Calculated properties

Within r²SCAN molecular dynamics, the recoil ejection of F from the surface of α-Al2O3(0001) after fluorination, with 15.3 bridging F per nm² (outermost F atom held by 2 F-Al bonds to the surface, recoil direction 25° from the outward normal with random open azimuth, 1.37 nm² cell, 0 K) (remark: not checked against measurements) is found to have an outward E_kin of F after escape (estimate for 9.549 eV recoil) of 0.25 eV, an outward E_kin of F after escape (estimate for 10.2 eV recoil) of 0.73 eV and an outward E_kin of F after escape (estimate for 12.45 eV recoil) of 2.60 eV.

The recoil ejection of F from the surface of TiN(100) with 3 F substituted for each N at 5.6 per nm², from the bare surface (F recoil perpendicular to and away from the surface, site 2.81 Å below the outermost atom, 3 F–Ti surface bonds, cell area 0.71 nm², 0 K) was studied in r²SCAN molecular dynamics (remark: not checked against measurements), where its outward E_kin of F after escape (estimate for 10.77 eV recoil) equals 0.24 eV.

Within r²SCAN molecular dynamics, the recoil ejection of F from the surface of rearranged form of fluorinated wurtzite ZnO(10-10), with F (outermost F atom held by 2 F-Zn bonds to the surface, recoil direction 25° from the outward normal with random open azimuth, 1.34 nm² cell, 0 K) (remark: not checked against measurements) is found to have an outward E_kin of F after escape (estimate for 6.659 eV recoil) of 0.11 eV, an outward E_kin of F after escape (estimate for 7.242 eV recoil) of 0.59 eV and an outward E_kin of F after escape (estimate for 8.918 eV recoil) of 1.93 eV.